DFT results

| Crystal | Space group | System | Functional | Remark | Result |
|---|---|---|---|---|---|
| an adlayer of atomic H on Al-terminated RuAl(100) | - | 1.07 nm² cell | optB88-vdW//rev-vdW-DF2 | not checked against measurements | integral formation energy per adsorbate at 0.9 nm⁻², referred to gaseous H$_{2}$ -0.25 eV; integral formation energy per adsorbate at 13.0 nm⁻², referred to gaseous H$_{2}$ -0.20 eV; integral formation energy per adsorbate at 16.7 nm⁻², referred to gaseous H$_{2}$ -0.21 eV; integral formation energy per adsorbate at 20.5 nm⁻², referred to gaseous H$_{2}$ -0.21 eV; integral formation energy per adsorbate at 22.3 nm⁻², referred to gaseous H$_{2}$ -0.21 eV; integral formation energy per adsorbate at 23.3 nm⁻², referred to gaseous H$_{2}$ -0.18 eV |
| low-density amorphous InGaZnO$_{4}$ (5.24 g/cm³) | - | In atom (bonded to 5 O; 3.74 Å from the defect) at an O vacancy holding one H (charge +1; as H on metal; the missing O was bonded to 1 In, 1 Ga and 1 Zn; nearest metals Ga at 1.5 Å, Zn at 2.4 Å, In at 3.3 Å, Zn at 3.4 Å and Zn at 3.4 Å) | LAK on r2SCAN geometries | such values missed their lab check, which had only other elements; a learned potential made the glass | ¹¹⁵In C_Q 213 MHz |
| amorphous Ga-Zn oxide (Ga:Zn = 1:1) | - | O atom (bonded to 2 Ga and 1 Zn; 1.46 Å from the defect) at interstitial H (charge +1; as a hydroxyl; nearest metals Ga at 2.3 Å, Zn at 2.3 Å, Ga at 2.4 Å, Ga at 2.6 Å and Zn at 2.8 Å) | HSE06 on r2SCAN geometries | such values missed their lab check; a learned potential made the glass | oxygen-17 quadrupolar coupling C_Q -3.78 MHz |
| Sn solute atom at the [0001]-tilt Σ7 (21-30) symmetric GB in hexagonal close-packed Ru | - | 1 solute atom per 0.61 nm² | DFT-PBEsol | only its sign in r2SCAN was checked against measurements; the host has moments that may be an artifact | solute-induced change in the work of separation per solute atom in the Rice-Wang model, lowest-energy site on either fracture surface (negative = embrittling) -1.53 eV |
| SiI$_{2}$ adsorbate on the silicon-terminated (111) face of TiSi$_{2}$ in the C54 structure | - | - | rev-vdW-DF2 | some starts fell apart, so it may be short-lived | shortest interfacial Si–Ti bond, adsorbate Si to surface Ti 2.49 Å; shortest Si-Si bond length at the adsorbate/surface interface 2.53 Å; longest intra-adsorbate I-Si bond length 2.54 Å |
| gas-phase dissociation Zr(OtBu)2⁺ → Zr(OtBu) + OtBu⁺ (rearranged) | - | - | ωB97M-V//ωB97X-D3(BJ) | not checked against measurements | fragmentation energy at 0 K 5.30 eV |
| H at the Σ13 (431)[-111] symmetric tilt grain boundary in bcc Mo | - | most favorable segregation site, 1 solute per 1.01 nm² | DFT-r2SCAN | - | smallest H-Mo spacing around the H solute 2.03 Å; Q$_{Bader}$(H solute) -0.46 e; V$_{Voronoi}$ of the H solute 10.6 Å³ |
| α-quartz SiO$_{2}$ | - | interstitial C atom, charge -1, spin 1/2, about C1 symmetry, nucleus: O with 2 Si at 1.61 to 1.63 Å, 2.87 Å from the atom with the most spin, the higher in isotropic coupling's size of 2 such | DFT-HSE06 | - | local p-channel spin population (PAW-sphere projection) 0.013 electrons |
| 8-cation-layer brookite TiO$_{2}$(010) slab in vacuum | - | clean slab, indexed to a 9.2 × 5.4 × 5.1 Å bulk cell | r2SCAN+rVV10 | not checked against measurements | ⟨d$_{bond}$⟩ in cation layer 1 from the surface (both faces averaged) 1.873 Å; ⟨d$_{bond}$⟩ in cation layer 2 from the surface (both faces averaged) 1.932 Å; ⟨d$_{bond}$⟩ in cation layer 3 from the surface (both faces averaged) 1.940 Å; ⟨d$_{bond}$⟩ in cation layer 4 from the surface (both faces averaged) 1.942 Å |
| precursor complex in the gas-phase ligand metathesis of MoO$_{2}$Cl$_{2}$ with BH$_{3}$ giving MoH(O)$_{2}$Cl and BH$_{2}$Cl | - | spin singlet | PW6B95-D3(BJ)//ωB97X-D3(BJ) | not checked against measurements | enthalpy minus the summed enthalpies of the isolated reactants, all at 298 K -86.4 kJ mol⁻¹ |
| parallel bilayer of PtS2 midway between AbC AbC and AbC BcA stacking | - | stacking sequence read from the bottom up, capital letters denote anions | r2SCAN+rVV10 | not checked against measurements | E$_{rel}$ (reference: AbC AbC stacking) 32.43 meV per unit cell; interlayer distance between facing atomic planes 3.096 Å |
| bare (010) surface of NiSi (space group Pnma, b < a and b < c) | - | surface Ni atom (bonded to 4 Si, and to Cl of the adsorbate; 0.2 Å above the adsorbate-free surface's top heavy atom) beside intact adsorbed AlCl3, surface coverage 0.89 nm⁻² | PBEsol ΔSCF on r2SCAN+rVV10 geometries | its lab check passed, but had no case like this; the thin slab distorts; the surface is metastable, as it has a lower form; its calibration, in a metal, may not carry over | Ni 2p3/2 binding energy (referenced to the Fermi level, calibrated to one measured line) 852.85 eV |
| cubic Ir | Fm-3m, no. 225 | B interstitial at the 60° 1/2⟨110⟩ dislocation, dislocation with b = 1/2⟨110⟩ lying along ⟨110⟩ in the (111) slip plane, defect–image distance 8.1 Å along the line | DFT-PBEsol | - | distance between B and its closest neighboring atom in the bulk 2.05 Å; Löwdin charge of B in the bulk -0.85 e |
| the gas-phase reaction [MoF5]2 → 2 MoF5 | - | - | ωB97M(2)//PBE0-D3(BJ) | not checked against measurements; a ground state's spin is unsure | dissociation enthalpy at 298 K 128.0 kJ mol⁻¹ |
| amorphous oxide with a metal composition of In:Ga:Zn = 1:1:4 | - | hydroxyl's O at interstitial H (charge +1) | DFT-r2SCAN | such values missed their lab check; a learned potential made the glass; some sites include a lasting rearrangement of the glass | absolute value of C_Q(¹⁷O), averaged over 15 sites 5.01 MHz; smallest absolute ¹⁷O NQCC (C_Q) of 15 oxygen sites 3.76 MHz; upper end of the range of ¹⁷O C_Q magnitudes across 15 sites 7.27 MHz; 1σ variation over 15 sites in the unsigned ¹⁷O NMR quadrupolar coupling C_Q 0.89 MHz; mean magnitude of the ¹⁷O quadrupolar coupling constant C_Q over the 3 sites coordinated by 1 Ga and 2 Zn 5.02 MHz; mean magnitude of the ¹⁷O quadrupolar coupling constant C_Q over the 4 sites coordinated by 1 In and 2 Zn 4.58 MHz |
| gas-phase reaction Zn(nBu)Cl → ZnHCl + C4H8 | - | C4H8: 1-butene | ωB97M(2)//PBE0-D3(BJ) | not checked against measurements | reaction enthalpy at 298 K 104.5 kJ mol⁻¹ |
| gas-phase dissociative ionization e⁻ + Ta(NtBu)(NH2)3 → Ta(NH2)3 + NtBu⁺ (rearranged) + 2 e⁻ | - | - | B2GP-PLYP-D3(BJ)//ωB97X-D3(BJ) | not checked against measurements | thermodynamic threshold energy at 0 K 12.41 eV |
| peroxide defect formed by hole self-trapping (charge state +2) in amorphous In-Ga-Zn-O (In:Ga:Zn = 1:3:6) | - | Fermi level at the conduction band minimum, against the perfect film | DFT-r2SCAN | a learned potential made the glass; not checked against measurements, and a related check on crystals missed | standard deviation over sites at the top of the valence band of the formation energy (charge +2) 0.42 eV |
| amorphous In-Zn oxide (In:Zn = 1:1) | - | O atom (bonded to 1 In and 3 Zn; 2.98 Å from the defect) at an O vacancy (charge +2; the missing O was bonded to 2 In and 1 Zn; nearest metals In at 2.1 Å, Zn at 2.2 Å, In at 2.3 Å, Zn at 2.9 Å and In at 2.9 Å) | DFT-r2SCAN | such values missed their lab check; a learned potential made the glass | oxygen-17 quadrupolar coupling C_Q -2.21 MHz; quadrupolar asymmetry 0.24 |
| aqueous Si-Si cleavage reaction between HF and the Si(SiH$_{3}$)$_{2}$(OH)-SiH$_{3}$ cluster model of silicon | - | extra explicit waters: 4, etchant: 1 M, mechanism: associative | ωB97M-V/C-PCM//B3LYP-D4 | this method missed its lab check | Gibbs free energy of the product complex relative to the separated reactants at 25 °C -80.9 kJ mol⁻¹ |
| substrate-free Hf$_{0.5}$Zr$_{0.5}$O$_{2}$ film with a thickness of 2 cation layers, cut parallel to the (001) plane of the polar Pca21 crystal | - | polar c axis, alternating Hf/Zr layers, bare surfaces named for the polarization before relaxation | HSE06 on r2SCAN+rVV10 geometries | not checked against measurements; the film left that phase as it relaxed, and what it became depends on the search; the k-mesh can miss a band edge | ionisation energy of the positively polarised face 8.23 eV; ionization energy (IE) at the face with negative polarization charge 8.23 eV; χ (P⁺ surface) 2.53 eV; EA (negative polar face) 2.52 eV; computed E$_{g}$ (counting any surface states) 5.71 eV |
| orthorhombic Si$_{2}$N$_{2}$O | Cmc2$_{1}$, no. 36 | O-vacancy pair (O$_{N}$–V$_{Si}$), charge 0, spin 1/2, about C1 symmetry, nucleus: O with 2 Si at 1.62 to 1.64 Å, 2.73 Å from the atom with the most spin | PBEsol on HSE06 geometries | - | ¹⁷O Fermi contact term -16.1 MHz; ¹⁷O anisotropic HFCC A$_{aniso}$ (A∥ = A$_{iso}$ + 2A_aniso) -2.79 MHz; ¹⁷O quadrupolar coupling constant C$_{Q}$ -5.25 MHz; net unpaired spin inside the atomic Voronoi polyhedron 0.018 electrons |
| first transition state in the aqueous cleavage of the Ti-O bond of Ti(OH)2F-OTi(OH)3 (a cluster model of TiO2) by H2O2 (keeping its O-O bond) | - | 3 further explicit waters, etchant at 1 mol/L, a path on which the metal first binds the new group; at this point: Ti-O forms | B3LYP-D4/C-PCM | - | internuclear distance of the scissile Ti–O bond to the leaving group 1.779 Å; magnitude of the imaginary vibrational frequency 62 cm-1; incipient Ti–O bond length 3.112 Å; angle of the bond being formed to the leaving-group bond 76 degrees |
| TS3 of the aqueous SiF$_{3}$-NHSiH$_{3}$ + H$_{2}$F$_{3}$⁻ reaction (Si–N cleavage, cluster model of SiN_x) | - | 3 further explicit waters, etchant at 1 mol/L, associative path; at this point: Si-O forms | B3LYP-D4/C-PCM | - | internuclear distance of the scissile Si–N bond to the leaving group 1.906 Å; magnitude of the imaginary vibrational frequency 75 cm-1; incipient Si–O bond length 3.149 Å; angle of the bond being formed to the leaving-group bond 88 degrees |